Calculated properties

Formula  System  Theory  Remark  Direct multiphonon capture cross-section at 450 K (electron capture at charge +1) [cm²]
monoclinic gallium sesquioxide  vacancy–aluminum complex (VO–AlGa), on the Ga site with 6 O neighbours at a mean 2.00 Å and the O site with 3 Ga neighbours at a mean 1.87 Å, net spin 1 μB at charge +1 and 0 μB at charge 0, in a metastable form at charge +1  HSE06 + one-dimensional multiphonon theory  one charge is never the lowest (negative U); the pair isn't bound at some charges; near or past the s-wave limit, so it only shows fast capture; such values missed their lab check badly, and real capture can be far faster  7.3e-14